Calculated properties

We ran hybrid DFT (HSE06) on Sn substituting for Ca in CaAl2O4 [P21/m] (1 in 4) and found that its lattice constant a is 5.573 Å, its lattice constant b is 3.775 Å, its lattice constant c is 7.141 Å, its mean distance from the doped site to its 7 nearest neighbours is 2.511 Å and its change in volume per atom is 2.091 %.